Simulation summary

| Formula | Symmetry | Theory | Result |
|---|---|---|---|
| orthorhombic RbKPtSe2 | Imm2 | r²SCAN+rVV10 | Rb-site V_zz 3.73 ×10²¹ V/m²; η_Q(Rb) 0.63; magnitude of e²qQ/h at the Rb site 12.1 MHz; highest zero-field quadrupole resonance frequency of the Rb nuclei 6.41 MHz; K-site V_zz 1.21 ×10²¹ V/m²; η_Q(K) 1 |
| tetragonal YZn2Si2 | I4/mmm | r2SCAN | Y-site V_zz 3.88 ×10²¹ V/m²; η_Q(Y) 0.00; Zn-site V_zz -1.86 ×10²¹ V/m²; η_Q(Zn) 0.00; magnitude of e²qQ/h at the Zn site 5.48 MHz; highest zero-field quadrupole resonance frequency of the Zn nuclei 1.64 MHz |
| tetragonal Ru5AlGe4 | P4/mmm | r2SCAN | Al-site V_zz 0.51 ×10²¹ V/m²; η_Q(Al) 0.00; magnitude of e²qQ/h at the Al site 1.82 MHz; highest zero-field quadrupole resonance frequency of the Al nuclei 0.547 MHz |
| hexagonal YCuSi | P-6m2 | r2SCAN | Si-site V_zz 0.31 ×10²¹ V/m²; η_Q(Si) 0.00 |
| tetragonal LaScGa6 | P4/mmm | r2SCAN | La-site V_zz 4.84 ×10²¹ V/m²; η_Q(La) 0.00; magnitude of e²qQ/h at the La site 24.1 MHz; highest zero-field quadrupole resonance frequency of the La nuclei 5.17 MHz; Sc-site V_zz -1.70 ×10²¹ V/m²; η_Q(Sc) 0.00 |
| triclinic Mn(C3H6O)2(SCN)2 | P-1 | r²SCAN+rVV10 | S-site V_zz 20.7 ×10²¹ V/m²; η_Q(S) 0.18; magnitude of e²qQ/h at the S site 34.7 MHz; highest zero-field quadrupole resonance frequency of the S nuclei 17.4 MHz |
| tetragonal Al2SnSe4 | I4/m | r²SCAN+rVV10 | Se-site V_zz -5.32 ×10²¹ V/m²; η_Q(Se) 0.57 |
| monoclinic BaBiAs2 | C2/m | r²SCAN+rVV10 | Ba-site V_zz 4.77 ×10²¹ V/m²; η_Q(Ba) 0.53; magnitude of e²qQ/h at the Ba site 27.2 MHz; highest zero-field quadrupole resonance frequency of the Ba nuclei 14.2 MHz; Bi-site V_zz -40.4 ×10²¹ V/m²; η_Q(Bi) 0.56 |